crystal & system & theory & remark & Si 2p3/2 core-level shift with respect to Si bound to 4 H atoms in gaseous SiH$_4$ [eV] & initial-state term of ΔE$_B$(Si 2p3/2) relative to Si attached to 4 H in SiH$_4$ gas [eV] & Si 2p3/2 core-level shift minus its initial-state part, relative to Si bonded to 4 H in gas-phase SiH$_4$ [eV] \\
\hline
bare monoclinic-phase HfO$_2$ ($\bar{1}$11) substrate & Si atom (bonded to 4 H, and to O of the surface) of intact adsorbed SiH4, adsorbed at a surface density of 0.76 × 10¹⁴ per cm² & r²SCAN ΔSCF on r²SCAN+rVV10 geometries & not checked against measurements; at best metastable, as a reacted form is lower & -1.33 & 0.57 & -1.90 \\